DFT results

Calculations on a free-standing 1.84 nm thick (010) film of NiSi (Pnma) (11 atomic layers, with 3.5 O atoms/nm² adsorbed in an ordered layer on the top face) with r²SCAN (remark: not checked against measurements) yield a surface binding energy per adsorbed O atom with respect to ½ O2 (negative if favourable, not ZPE-corrected) of -3.74 eV.
Calculations on a freestanding 1.05 nm (110) film of intermetallic RhAl (Pm-3m) (5 atomic layers, with 8 O atoms/nm² adsorbed in an ordered layer on the top face) with r²SCAN (remark: not checked against measurements) yield a surface binding energy per adsorbed O atom with respect to ½ O2 (negative if favourable, not ZPE-corrected) of -3.20 eV.
Calculations on a freestanding 1.17 nm (10-10) film of Ru (P6_3/mmc) (10 atomic layers, both faces Ru-terminated and cut 0.78 Å above the next layer, with 8.7 O atoms/nm² adsorbed in an ordered layer on the top face) with RPBE on rescaled r²SCAN geometries (remark: not checked against measurements) yield a surface binding energy per adsorbed O atom with respect to ½ O2 (negative if favourable, not ZPE-corrected) of -2.22 eV.
Calculations on a freestanding 1.81 nm (110) film of molybdenum silicide MoSi2 (I4/mmm) (8 atomic layers, with 5.6 O atoms/nm² adsorbed in an ordered layer on the top face) with r²SCAN (remark: not checked against measurements) yield a surface binding energy per adsorbed O atom with respect to ½ O2 (negative if favourable, not ZPE-corrected) of -3.22 eV.
Calculations on a freestanding 1.07 nm (111) film of intermetallic NiAl (Pm-3m) (13 atomic layers, both faces Al-terminated, with 7.1 O atoms/nm² adsorbed in an ordered layer on the top face) with PBEsol on rescaled r²SCAN geometries (remark: not checked against measurements) yield a surface binding energy per adsorbed O atom with respect to ½ O2 (negative if favourable, not ZPE-corrected) of -3.01 eV.
Calculations on a free-standing 1.76 nm thick (111) film of Rh (Fm-3m) (8 atomic layers, with 8 O atoms/nm² adsorbed in an ordered layer on the top face) with PBEsol on rescaled r²SCAN geometries (remark: not checked against measurements; for the clean film: the relaxation wasn't fully converged) yield a surface binding energy per adsorbed O atom with respect to ½ O2 (negative if favourable, not ZPE-corrected) of -2.07 eV.
Calculations on a freestanding 0.61 nm (111) film of cobalt silicide CoSi2 (Fm-3m) (6 atomic layers, both faces Si-terminated and cut 0.77 Å above the next Co layer, with 8.2 O atoms/nm² adsorbed in an ordered layer on the top face) with PBEsol on rescaled r²SCAN geometries (remark: not checked against measurements) yield a surface binding energy per adsorbed O atom with respect to ½ O2 (negative if favourable, not ZPE-corrected) of -2.46 eV.